DFT results

## CaMn2As2 (P-3m1), start: r²SCAN
DFT (r2SCAN) results
r²SCAN bandgap before the G₀W₀ correction: 0.38 eV